Calculated properties

With DFT-HSE06, we obtain for calcite-type aluminum orthoborate in R-3c, No. 167 a magnetic moment of 0.00 μB per atom.
With r2SCAN+rVV10, we obtain for Mg2Ti2Se5 in P1 a formation energy of -1.37 eV per atom.